compound & space group & case & method & remark & result \\
\hline
Re & P63/mmc & interstitial F, most stable site, F next to 4 Re, F taken from HF with release of H2 & PBEsol on rescaled r2SCAN geometries & not checked against measurements & solution energy without ZPE correction 5.02 eV; energy of solution corrected for zero-point vibrations using r2SCAN frequencies 5.01 eV \\
reaction Al(CH3O)* → Al* + CH3O* on Al-terminated D023-ZrAl3(110) & - & - & RPBE//rev-vdW-DF2 & this method puts whole depositions too far uphill & ΔE_rxn (species adsorbed separately) -0.49 eV \\
amorphous InGaO_x (In/Ga = 1/2) & - & O atom (bonded to 4 Ga; 2.73 Å from the defect) at an O vacancy (charge +2; the missing O was bonded to 1 In and 2 Ga; nearest metals Ga at 1.7 Å, Ga at 2.0 Å, In at 2.5 Å, Ga at 3.0 Å and Ga at 3.0 Å) & LAK on r2SCAN geometries & such values missed their lab check; a learned potential made the glass & C_Q(¹⁷O) -2.89 MHz \\
the reaction Sc(acac)3* → Sc(CH3C(O)CHC(CH2)O)(acac)2* + H* on Al/Sc-terminated Al3Sc(111) precovered with 6.9 H per nm² & - & 2.03 nm² cell, acac: acetylacetonate & harmonic transition-state theory on RPBE//rev-vdW-DF2 & the search may have missed a lower arrangement of the layer; any barrier to entering the layer is left out; may be too fast, as any rise to the separated fragments isn't counted & log₁₀ of the reaction probability per gas-surface collision at 300 °C, without blocking by the layer -35.9 \\
α-cristobalite SiO2(101) with 4.9 single silanols per nm² & - & band of the O-H stretch of weakly hydrogen-bonded OH bonded to Si (the higher in wavenumber of 2 such; 3 modes per cell) at the reacting site before the step O-H* + SiMe3Cl → O-SiMe2Cl* + CH4, 1.6 nm² cell & r2SCAN+rVV10 & such values missed their lab check in r2SCAN+rVV10 & harmonic vibrational frequency (intensity-weighted average) 3772 1/cm; harmonic vibrational frequency upon H-to-D isotopic substitution 2747 1/cm \\
In-Ga-Zn oxide (amorphous, 2:3:1 metal atomic ratio) & - & O atom (bonded to 2 In and 2 Ga; 2.66 Å from the defect) at an O vacancy (charge 0; the missing O was bonded to 1 In and 2 Ga; nearest metals In at 1.3 Å, Ga at 1.8 Å, Ga at 2.4 Å, In at 3.3 Å and Zn at 3.5 Å) & r²SCAN & such values missed their lab check; a learned potential made the glass; the sign means little, as η is near 1 & C_Q(¹⁷O) -2.63 MHz; ηQ 0.96 \\
NiSi (nickel silicide) & Pnma & vacancy-mediated Rh diffusion, substitutional on the Ni site, paired with a Ni vacancy, b < a < c setting, chemical potentials limited by the elemental phases or spontaneous vacancy formation, competing compounds neglected & optB86b-vdW on r2SCAN geometries & the same calculation in r2SCAN missed its lab check; diffusion in real samples may be far faster & Ea for diffusion, equilibrium cv, Ni-rich 4.36 eV; Ea for diffusion, equilibrium cv, Si-rich 3.38 eV \\
pristine copper (111) substrate & - & C atom (bonded to 3 H and C; one of 4 alike) of intact adsorbed (di-sec-butylamino)silane, 1.14 nm⁻² coverage & r2SCAN on r2SCAN+rVV10 geometries & - & ground-state Bader charge of C 0.03 e; max–min spread in initial-state C 1s chemical shifts among like atoms 0.19 eV \\
vitreous Si2N2O & - & reaction Si-N + CH3OH → Si-OCH3 + H-N of one molecule with one Si-N bond, for one 1.72 Å bond between the attacked Si (bound to 1 O, 3 N) and the leaving N (bound to 3 Si, at 87° and 122° to the bond), selected for a low-energy transition state & rev-vdW-DF2 on r2SCAN+rVV10 geometries & not checked against measurements; a learned potential made the glass & pre-reactive complex energy relative to the separated reactants (free molecule and empty glass) -0.03 eV \\
H-terminated Si(110) (one H per surface Si atom) & - & ordered monolayer of the alkyne C10H18 (Si-H* + R-C≡CH → Si-CH=CHR*, R = octyl) & optB88-vdW on rev-vdW-DF2 geometries & not checked against measurements; a small difference, which magnifies errors & incremental reaction energy per added molecule (3.19 → 4.79 nm⁻², negative if exothermic) -2.8 eV \\
first intermediate in the aqueous cleavage of the Si-O bond of Si(OH)3-OAl(OH)3⁻ (a cluster model of a silicate of Al) by F⁻ & - & 3 further explicit waters, etchant at 1 mol/L, associative path; at this point: adduct & B3LYP-D4/C-PCM & continuum solvation is poor at so high a charge & interatomic distance r(Si-O) for the bond to the departing group 1.629 angstrom; new Si–F bond length 1.894 angstrom; new bond–leaving group bond angle 89 ° \\
rock salt GaN with Ca on 12.5% of the cation sites and Ge on 12.5% of the cation sites & - & stress-free, one quasi-random Ga36Ca6Ge6N48 cell & HSE06 on r2SCAN+rVV10 geometries & not checked against measurements & valence band edge relative to the wurtzite VBM, with levels aligned at the anions -0.17 eV; conduction band minimum relative to that of the wurtzite phase, anion-aligned -0.15 eV \\
second intermediate in the aqueous cleavage of the Si-Sb bond of SiH2(OH)-SbH2 (a cluster model of antimony-doped silicon) by HF2⁻ with NH4⁺ & - & 3 further explicit waters, etchant at 1 mol/L, its parts already together, associative path; at this point: with the bond broken and a new group on the center & ωB97M-V/SMD//B3LYP-D4 & - & Wiberg index of the scissile Si–Sb bond to the leaving group 0.06; q_IAO(central Si) 1.43 e; leaving Sb atom charge (IAO) -0.59 e; Wiberg bond index (WBI) for the new Si-F bond 0.61 \\
ferroelectric orthorhombic (Pca2_1) ZrO2 with 1.56% uncompensated oxygen vacancies (per O site) & - & biaxially strained (+2%) (111) film, Zr32O63 cell, single-domain reversal with the polar and non-polar spacer layers swapping roles & r2SCAN+rVV10 & - & saddle-point volume per cation site 34.47 Å3; calculated band gap (at the transition state) 1.60 eV \\
Cl adsorbed on the Al/Rh-terminated (110) surface of RhAl with 8.9 preadsorbed O atoms per nm² & - & simulation cell of 1.01 nm² in the surface plane & optB88-vdW//rev-vdW-DF2 & the same calculation in rev-vdW-DF2 missed its lab check on clean surfaces; the surface itself rearranges; may include a further rebuilding of the surface & binding energy to the surface (negative if bound) -3.62 eV; ΔE_ads relative to the clean surface (positive = weaker adsorption) -0.11 eV \\
wurtzite GaN & P63mc & Ca on Ga's site, charge +1, spin 1, about Cs symmetry, nucleus: Ga with 4 N at 1.91 to 1.98 Å, 1.98 Å from the atom with the most spin, mean of 2 alike & DD-PBE0 on HSE06 geometries & - & ⁶⁹Ga quadrupole coupling constant 23.3 MHz; ∫(ρ↑ − ρ↓) dV over the atom's Voronoi cell -0.005 electrons \\
the aqueous cleavage of the Si-N bond of Si(NH2)3-NH2 (a cluster model of silicon nitride) by water (helped by HF) & - & 3 further explicit waters, etchant at 1 mol/L, associative path & B3LYP-D4/C-PCM & this method missed its lab check; another of the molecules may react from a side branch more easily; ωB97M-V's Si-N barriers are far below those from measured etch rates & G(top) − G(bottom) at 25 °C for the two points that set the ωB97M-V barrier 30.1 kJ/mol \\
single Mg adatom at an A step (with a square microfacet) of Ni(111) & - & - & transition-state theory on RPBE & the same calculation in r2SCAN+rVV10 missed its lab check on barriers & hopping rate per path along the step edge, at its foot, at 25 °C 7.8e+09 s⁻¹; hopping rate per path along the step edge, at its foot, at 100 °C 2.7e+10 s⁻¹; hopping rate per path along the step edge, at its foot, at 250 °C 1.1e+11 s⁻¹ \\
hexagonal La2O3 & P-3m1 & complex of Hf incorporated on the La sublattice and Si incorporated on the La sublattice (HfLa–SiLa), charge +2, atom: Hf with 6 O at 2.08 to 2.18 Å, part of the defect & HSE06 ΔSCF on r2SCAN geometries & such values missed their lab check, which had only other elements; the frozen core may make Hf's shifts 10 to 20% too large & Hf 4f XPS chemical shift vs. Hf on the La site (q = +1) 0.15 eV \\
orthorhombic antipolar HfO2 (space group No. 61, Pbca) containing yttrium on 6.25% and niobium on 6.25% of its cation sites & - & lattice-matched to the polar phase's (001) plane under 0% biaxial strain, own minimum-energy orientation, cation disorder from a single Hf28Y2Nb2O64 SQS & GGA-PBEsol & not checked against measurements & energy relative to the polar orthorhombic Pca2_1 film -13.7 meV per formula unit \\
hydroxylated monoclinic HfO2(-111), with 2.3 terminal OH and 2.3 bridging OH per nm² & - & N atom (in C6H18N3Sn; bonded to 2 C and Sn, and to Hf of the surface; one of 2 alike) of the adsorbed product of the step O-H* + Sn(NMe2)4 → O-Sn(NMe2)3* + HNMe2, coverage 0.76 per nm² & PBEsol ΔSCF on r2SCAN+rVV10 geometries & its lab check passed, but had no case like this; the product may have lower forms & EB(N 1s) (adsorbate-free surface E_vac = 0, calibrated to one experimental line) 403.55 eV \\
tungstenite (WS2) & P63/mmc & complex of C incorporated on the S sublattice and Mo incorporated on the W sublattice (CS–MoW), 2H polytype, at the measured lattice, charge 0, Cs symmetry, local vibrational mode: the 2nd highest of 5 & r²SCAN & - & ω_harm 646 1/cm; harmonic frequency with ¹³C substituted for ¹²C at the defect C atom 623 1/cm \\
monoclinic ZrO2 & P21/c & interstitial vanadium diffusion, path: the lowest for long-range travel along one line, charge +2 & HSE & not checked against measurements & E_mig 2.33 eV \\
Cl diffusion toward the bulk at the tetragonal WSi2(112) surface with Si termination & - & areal density 1.2 Cl nm⁻², inward hop from the lowest-energy on-surface site to the lowest-energy site between 2.15 and 4.3 Å deep & RPBE on rescaled rev-vdW-DF2 geometries & not checked against measurements; the saddle leads to a state with a displaced host atom & overall activation barrier Ea (not ZPE-corrected) 10.08 eV \\
cubic Y2O3 & - & Co incorporated on the Y sublattice (CoY), Y sublattice position coordinated by 6 O atoms, mean separation 2.28 Å, total spin magnetization 3 μB (charge state -1), 2 μB (charge state -2), metastable state of the -1 defect & DD-r2SCAN & a lower electronic state was found; one vibration describes it poorly; such values missed their lab check & Huang–Rhys factor in charge state -1, starting from the geometry of charge state -2 64; 1D effective phonon energy ħΩ, charge -1, -1/-2 CCD 22 meV; Huang–Rhys factor in charge state -2, starting from the geometry of charge state -1 67; 1D effective phonon energy ħΩ, charge -2, -1/-2 CCD 21 meV \\
Ru(0001) surface reaction step Al(CH3)3(s) + RuF5(s) → Al(CH3)3F(s) + RuF4(s), with (s) denoting an adsorbed surface species & - & - & harmonic transition-state theory on r2SCAN+rVV10//rev-vdW-DF2 & the same calculation in rev-vdW-DF2 missed its lab check on barriers; a lower path, on which other bonds change too, may exist; the barrier may be far too high, as the top wasn't joined to the reactant; no saddle, as the path falls straight to the products; further bonds break past the saddle & log10 of the forward rate coefficient in s⁻¹ per surface site at 200 °C, for unit coverages of the reactants 6.3; log10 of the forward rate coefficient in s⁻¹ per surface site at 300 °C, for unit coverages of the reactants 7.4; log10 of the forward rate coefficient in s⁻¹ per surface site at 400 °C, for unit coverages of the reactants 8.2 \\
Si0.5Ge0.5(100)-2×1 with 1 ML of Cl (one on every dimer atom) & - & C atom (in CH3; bonded to 3 H, and to Ge of the surface) of reacted GaMe3 (split into C2H6ClGa (with Cl from the slab, on Cl) and CH3 (on Ge)), 0.82 nm⁻² coverage & PBEsol ΔSCF on r2SCAN+rVV10 geometries & its lab check passed, but had no case like this; one random arrangement of the alloy; other products may be lower & EB(C 1s) (adsorbate-free surface E_vac = 0, calibrated to one experimental line) 289.37 eV \\
amorphous Ga-Zn oxide (Ga:Zn = 5:1) & - & Ga atom (bonded to 5 O; to 6 O without the defect; 3.93 Å from the defect) at an O vacancy (charge 0; the missing O was bonded to 1 Ga and 2 Zn; nearest metals Ga at 1.5 Å, Zn at 1.6 Å, Zn at 2.5 Å, Ga at 3.2 Å and Ga at 3.5 Å) & HSE06 on r2SCAN geometries & such values missed their lab check; a learned potential made the glass & C_Q (e²qQ/h) of ⁷¹Ga -21.7 MHz \\
4H-SiC & P63mc & complex of B incorporated on the Si sublattice and Ge incorporated on the Si sublattice (BSi–GeSi), 4H phase, q = -1, Si lattice site with 4 Si–C distances of 1.89–1.90 Å & r²SCAN & such values missed their lab check & C 1s binding energy shift relative to defect-free bulk in the initial-state approximation (single atom 1.1 Å from the defect centre) -0.40 eV; C 1s ΔBE (initial state, defective minus perfect crystal, 2-atom average at 2.3 Å from the defect center) -0.56 eV; C 1s ΔBE (initial state, defective minus perfect crystal, 2-atom average at 2.5 Å from the defect center) -0.29 eV; Si 2p ΔBE (initial state, defective minus perfect crystal, 4-atom average at 2.6 Å from the defect center) -0.51 eV; C 1s binding energy shift relative to defect-free bulk in the initial-state approximation (single atom 3.1 Å from the defect centre) -0.58 eV; C 1s binding energy shift relative to defect-free bulk in the initial-state approximation (single atom 3.3 Å from the defect centre) -0.21 eV \\
zinc-blende GaSb & F-43m & O on Sb's site, charge +1, C3v symmetry, local vibrational mode: the 2nd highest of 3 & r²SCAN & - & ω_harm 265 1/cm; ω_harm (64-site cell, 1 k-point) 267 1/cm; harmonic wavenumber after ¹⁶O → ¹⁸O isotopic substitution of the defect's oxygen 256 1/cm \\
Zn at the metal/ceramic-type coincidence boundary joining Ir(111) to the Si-terminated (111) face of 3C-SiC & - & most compressed Ir site substituted (one solute per 0.77 nm²), 4:3 commensurate cells, misorientation 30°, SiC strains 1.9% and 1.9% & r²SCAN & not checked against measurements; an idealized interface, with no sites tried inside the SiC & segregation energy relative to a substitutional site in bulk Ir (negative = favorable segregation) 0.01 eV \\
reaction Ir(EtCp)(CO)2* → Ir(EtCp)(CO)* + CO* on Ir(111) precovered with 1.9 (EtCp) per nm² & - & simulation cell of 1.61 nm² in the surface plane & harmonic transition-state theory on r2SCAN+rVV10//rev-vdW-DF2 & the same calculation in rev-vdW-DF2 missed its lab check on clean surfaces' barriers; an adsorbate's ring lies on the surface, and has nearly left its metal; may be too fast, as any rise to the separated fragments isn't counted & log10 of the forward rate constant in s⁻¹ at 200 °C 9.7; log10 of the forward rate constant in s⁻¹ at 300 °C 10.4; log10 of the forward rate constant in s⁻¹ at 400 °C 10.8 \\